BaBe2Si2O7 in Pmn21, neutral Be vacancy, Be-rich
functional: r2SCAN meta-GGA
formation energy E_f: 9.9 eV